compound, system, functional, remark, log10 of the ZPE-corrected reverse rate constant in s⁻¹ at 125 °C, log10 of the ZPE-corrected reverse rate constant in s⁻¹ at 400 °C
O vacancy near the interface of SiO₂ on a Si₀.₅Ge₀.₅(001) layer strained to the Si lattice, "5.7 Å into the amorphous SiO2 from interface 1, total charge 0, reaction: Si-Si + H2 → Si-H + H-Si", r²SCAN + transition-state theory with a kT/h prefactor, one path at one site in one model; not checked against measurements, -28.8, -11.5
an O vacancy near the interface of Al2O3 on In-terminated InAs(001), "0.4 Å into the amorphous Al2O3 from interface 1, the upper cation-terminated (001) face of InAs against Al2O3, total charge 0, reaction: the O vacancy + H2 → 2 H on its cations", r²SCAN + transition-state theory with a kT/h prefactor, one path at one site in one model; the H2 is bound to the site; an end point may not be fully relaxed; may include a change elsewhere in the stack; not checked against measurements, 1.4, 6.3
silicon dangling bond back-bonded to three oxygen atoms near the interface of SiO₂ with Si(110), "4.3 Å into the amorphous SiO2 from interface 2, total charge 0, reaction: Si-H + HCl → Si-Cl + H2", HISS + transition-state theory with a kT/h prefactor, one path at one site in one model; not checked against measurements, -21.6, -7.3
threefold-coordinated C atom (Si_3≡C•) near the interface of SiO₂ on polar 4H-SiC faces, "0.8 Å into the 4H-SiC from interface 2, the C face, (000-1), of 4H-SiC against SiO2, total charge +1, reaction: among the atoms of C-H + H in a bond of the channel, a step that breaks C-H and Si-H and forms C-H and C-Si", HISS + transition-state theory with a kT/h prefactor, one path at one site in one model; a more direct path may be much lower; the products have a lower arrangement; the same calculation in HSE06 missed its lab check, 2.7, 7.1
•Si≡Si3 defect near the Al₂O₃/Si(001) interface, "0.9 Å into the Si from interface 1, the upper (001) face of Si against Al2O3, total charge +1, reaction: Si-H → bare Si + H in a nearby bond", r²SCAN + transition-state theory with a kT/h prefactor, one path at one site in one model; the products have a lower arrangement; the same calculation in HSE06 missed its lab check, 8.8, 10.7
an O dangling bond (backed by one Al) near the interface of amorphous Al2O3 on monolayer MoS2, "0.9 Å into the amorphous Al2O3 from interface 2, total charge 0, reaction: O-H → bare O + H on a nearby anion", HSE06+D3(BJ) + transition-state theory with a kT/h prefactor, "one path at one site in one model; the atom ends bonded to another, not bare; a route with other bond changes is lower; not checked against measurements", 9.8, 11.3
"near-interface Ge dangling bond (back bonds: 2 Ge, 1 O) in Al₂O₃ on Ge(001)", "0.3 Å into the Ge from interface 2, the lower (001) face of Ge against Al2O3, total charge 0, reaction: Ge-H + HF → Ge-F + H2", RPBE + transition-state theory with a kT/h prefactor, one path at one site in one model; the products have a lower arrangement; not checked against measurements, 6.5, 9.3
onefold-coordinated O atom bonded to a single Hf near the interface of amorphous HfO₂ on monolayer WSe₂, "1.2 Å into the amorphous HfO2 from interface 1, total charge 0, reaction: O-H → bare O + H on a nearby anion", HSE06+D3(BJ) + transition-state theory with a kT/h prefactor, "one path at one site in one model; the atom ends bonded to another, not bare; not checked against measurements", 7.3, 9.9